First-principles data

Crystal & Space group & Theory & Result \\
\hline
Ra2UPuO6 & Fm-3m & r²SCAN+U & energy separation to the next valence band of the same spin 0.04 eV; absolute VBM↑–VBM↓ separation 2.90 eV \\
Y$_2$Pd$_3$ZnSi$_4$ & #115 & r²SCAN & ⟨ε$_2$^inter⟩ (800–2500 nm) 25 \\
Fe$_2$CoAlC & #123 & r²SCAN & Fe 3d projected DOS at the Fermi level (states/eV per Fe atom) 0.76; Co 3d projected DOS at the Fermi level (states/eV per Co atom) 1.08; Al 3p projected DOS at the Fermi level (states/eV per Al atom) 0.11; C 2p projected DOS at the Fermi level (states/eV per C atom) 0.086 \\
Li4PtHfO6 & C2 & r²SCAN & Bader volume averaged over Li sites 3.0 Å³; Bader volume averaged over Pt sites 12.4 Å³; Bader volume averaged over Hf sites 9.7 Å³; Bader volume averaged over O sites 13.4 Å³ \\
B2 RhZn & - & r²SCAN & CIE 1976 lightness 73; CIELAB red-green coordinate a* -2; yellowness (b*) -5; chroma C* 6 \\
La$_3$RhSn & #62 & r²SCAN & volume 30.7 A^3/atom \\
CuCrZrS$_4$ & #8 & r²SCAN & m$_e$* 0.71 mₑ \\
RbCl2F8 & C2/m & r²SCAN & zz component of the Rb electric-field-gradient tensor in its principal axis system -1.75 ×10²¹ V/m²; EFG asymmetry parameter η at the Rb site 0.18; magnitude of the Rb quadrupole coupling constant 5.66 MHz; maximum rubidium nuclear quadrupole resonance (NQR) frequency 2.84 MHz; zz component of the Cl electric-field-gradient tensor in its principal axis system -59.3 ×10²¹ V/m²; EFG asymmetry parameter η at the Cl site 0.00 \\
Sc4TiCu5 & P4/mmm & r²SCAN & d ln M/d ln V 0.75; bulk modulus of elasticity 102 GPa \\
NdPtGa & #62 & r²SCAN & CIE 1976 lightness 75; CIELAB red-green coordinate a* 4; yellowness (b*) 5; chroma C* 6 \\
V6NiPt & Pm-3 & r²SCAN & CIE 1976 lightness 86; CIELAB red-green coordinate a* -1; yellowness (b*) 7; chroma C* 7 \\
La$_4$Ni$_{13}$C$_4$ & #65 & r²SCAN & Drude plasma energy ħΩ_p 1.87 eV; v$_F$,rms 1.89 ×10⁵ m/s; ρ·λ 30.6 ×10⁻¹⁶ Ω m²; minimum plasma energy ħω_p 1.81 eV; maximum plasma frequency 1.99 eV; ρλ along the most favorable axis 28.9 ×10⁻¹⁶ Ω m² \\
Sc$_3$In$_2$Se$_6$ & #12 & r²SCAN+rVV10 & imaginary dielectric function ε$_2$ (interband only) at 3 eV 14; imaginary dielectric function ε$_2$ (interband only) at 5 eV 10 \\
Ba2ScRhO6 & Fm-3m & r²SCAN & d ln M/d ln V 0.11; bulk modulus of elasticity 158 GPa \\
Fr$_2$NbBr$_4$Cl$_2$ & #139 & r²SCAN+rVV10 & m$_e$* 2.90 mₑ \\
Co2PdPt8 & C2/m & r²SCAN & magnitude of the Pd quadrupole coupling constant 20.7 MHz; maximum palladium nuclear quadrupole resonance (NQR) frequency 6.20 MHz \\
SrNiRhGa$_2$ & #119 & r²SCAN & Ga 4p orbital occupancy per atom 2.4; barycentre of the filled part of the Ga 4p band referenced to the Fermi energy -2.58 eV \\
Ti4SiN2S & P-6m2 & r²SCAN & shortest Ti–N bond length 2.10 Å; shortest Ti–S bond length 2.48 Å; shortest Ti–Si bond length 2.66 Å \\
Na5IBr4 & I4/mmm & r²SCAN+rVV10 & m$_e$* 0.33 mₑ \\
ScMnNiP$_2$ & #119 & r²SCAN & CIE 1976 lightness 77; CIELAB red-green coordinate a* 3; yellowness (b*) 7; chroma C* 7 \\
P4S3 & Pnma & r²SCAN+rVV10 & P 3p orbital occupancy per atom 3.1; S 3p orbital occupancy per atom 4.3; VBM-referenced center of mass of the occupied S 3p partial DOS -2.95 eV \\
TaNbRu & #156 & r²SCAN & Ta 5d orbital occupancy per atom 3.8; barycentre of the filled part of the Ta 5d band referenced to the Fermi energy -2.87 eV; Nb 4d orbital occupancy per atom 4.3; barycentre of the filled part of the Nb 4d band referenced to the Fermi energy -2.40 eV; Ru 4d orbital occupancy per atom 7.2; barycentre of the filled part of the Ru 4d band referenced to the Fermi energy -3.23 eV \\
Ca4BiNTe & Cmcm & r²SCAN+rVV10 shifted to the HSE06 gap & computed energy difference ΔE (absorption onset minus band gap) 0.43 eV; direct-transition absorption onset at α = 10 × 10⁴ cm⁻¹ 2.57 eV; α at 589 nm (direct transitions only) 3.5 per μm; ideal solar cell efficiency for a 0.5 μm thick absorber with direct absorption only 19.4 % \\
Rb$_3$TlV$_2$O$_8$ & #164 & r²SCAN shifted to the HSE06 gap & direct-transition absorption onset at α = 1 × 10⁴ cm⁻¹ 4.22 eV; computed energy difference ΔE (absorption onset minus band gap) 0.17 eV; direct-transition absorption onset at α = 10 × 10⁴ cm⁻¹ 5.20 eV; α at 589 nm (direct transitions only) 0.00 per μm; ideal solar cell efficiency for a 0.5 μm thick absorber with direct absorption only 0.0 % \\